DFT results

1. CsLi₂AsBr₆ (R3̄, #148): GGA-PBEsol static permittivity 10
2. InGaAlBAs₄ (I4̄, #82), with the lattice vectors of InGaAlBP₄: HSE theoretical band gap 1.4 eV
3. MgBi₂O₆ (magnesium bismuth oxide) (C2/m, #12): HSE mean electron mass 0.27 m_e
4. Sr₅MgS₆ (strontium magnesium sulfide) (C2/m, #12): HSE06+BSE refractive index at 589 nm with excitons 2.373
5. W2RuNi (Pmm2), +1% uniaxial strain along [001]: HSE theoretical band gap 0.0 eV
6. B₃N₂As (P3m1, #156): GFN1-xTB (tight binding) volume 8 Å³/atom
7. scheelite-type AgTcO4 (I41/a): GGA-PBEsol bulk modulus 51 GPa
8. Nb₄Rh₄SbAs₃ (P4̄3m, #215): MACE-MPA-0 (machine-learned potential) longitudinal speed of sound in a polycrystal 4.965 km/s, transverse speed of sound in a polycrystal 1.898 km/s, elastic Debye temperature 241.4 K
9. RbLiZnS₂ (rubidium lithium zinc sulfide) (C2/c, #15): r²SCAN theoretical band gap 3.3 eV
10. Ag₂LiAsTe₄ (I4̄, #82): r²SCAN volume 31 Å³/atom
11. LiCo2Si (Fm-3m): r2SCAN-L volume 10 Å³/atom
12. LiCa₂AgI₆ (lithium calcium silver iodide) (R3, #146): PET-MAD-S 1.6 (machine-learned potential) (remark: without LO-TO splitting) top optical phonon 209 cm-1
13. ZrSiN₂O (Cc, #9): r²SCAN energy of formation -2.0 eV/atom
14. intermetallic Zr₈Pd (I4/mmm, #139): r2SCAN+SOC energy of formation -0.1 eV/atom
15. CdMg₅S₅Se (P3m1, #156): GGA-PBEsol lowest optical phonon at the zone centre (negative if imaginary) 33.11 cm⁻¹, mean electronic relative permittivity 4.550, long-wavelength refractive index (mean over directions) 2.133, birefringence (extraordinary less ordinary index) -0.006
16. Pb₃Sn₃Se₂Te₄ (C2/m, #12): MS-B86bl volume 32 Å³/atom